DFT results

When a platinum substitutional on gallium (Pt_Ga) in GaN (charge +1, spin 1, about Cs symmetry, nucleus: Ga with 4 N at 1.93 to 1.96 Å, 3.22 Å from the atom with the most spin) is calculated with r2SCAN on HSE06 geometries (remark: the ground state is unsure; the isotropic part lacks core polarization; in a test radical the isotropic part was over 25% off the all-electron value), the isotropic hf interaction constant a of ⁶⁹Ga is -20.6 MHz and the axial hyperfine coupling constant b of ⁶⁹Ga (with A∥ = a + 2b) is 0.74 MHz.